Computed values

compound & space group & theory & remark & result \\
\hline
Na$_{2}$TaBiO$_{6}$ & #146 & r²SCAN & - & hole eff. mass (directional harmonic avg.) 3.703 m_0 \\
Li$_{2}$GeN$_{2}$ & #139 & GGA-PBEsol & - & hole eff. mass (directional harmonic avg.) 1.105 m_0; c$_{11}$ 63.74 GPa; c$_{12}$ 20.17 GPa; c$_{13}$ 36.53 GPa; c$_{33}$ 146.6 GPa \\
Ca$_{3}$HfZr$_{2}$N$_{6}$ & #12 & r²SCAN & - & hole eff. mass (directional harmonic avg.) 0.411 m_0; Γ-point frequency of the computational cell's topmost phonon branch 621.1 cm^-1; mixing energy relative to CaHfN$_{2}$ and CaZrN$_{2}$ in the R-3m structure 0.780 meV per atom \\
Rb$_{2}$KInI$_{4}$ & #10 & GGA-PBEsol & doubtful & hole eff. mass (directional harmonic avg.) 3.650 m_0 \\
CsK4ClI4 & Immm & SCAN+rVV10 & - & hole eff. mass (directional harmonic avg.) 1.218 m_0 \\
ScAl4P3Se3 & Pmm2 & GGA-PBEsol & - & hole eff. mass (directional harmonic avg.) 0.740 m_0; G$_{VRH}$ 17.68 GPa; isotropic Young's modulus in the Voigt–Reuss–Hill (VRH) scheme 47.41 GPa; Poisson's ratio (Voigt–Reuss–Hill average) 0.341; polycrystalline longitudinal elastic wave velocity v$_{l}$ 4.853 km s⁻¹ \\
NaAsS$_{2}$ & #15 & TASK & - & hole eff. mass (directional harmonic avg.) 0.829 m_0 \\
Cs$_{2}$CaCd$_{2}$Te$_{4}$ & #12 & BEEF-vdW & - & hole eff. mass (directional harmonic avg.) 0.581 m_0 \\
NaLiZrF$_{6}$ & #149 & vdW-DF3-opt2 & doubtful & hole eff. mass (directional harmonic avg.) 6.878 m_0 \\
Ca2Al2Se5 & Ima2 & r²SCAN & doubtful & hole eff. mass (directional harmonic avg.) 0.554 m_0 \\
ordered InP$_{0.8}$Sb$_{0.2}$ & #82 & GGA-PBEsol & - & hole eff. mass (directional harmonic avg.) 0.072 m_0; G$_{VRH}$ 29.42 GPa; isotropic Young's modulus in the Voigt–Reuss–Hill (VRH) scheme 75.99 GPa; c$_{11}$ 93.43 GPa; c$_{12}$ 40.55 GPa \\
Cd$_{2}$Mg$_{2}$S$_{3}$Te & #160 & r²SCAN & - & hole eff. mass (directional harmonic avg.) 0.348 m_0 \\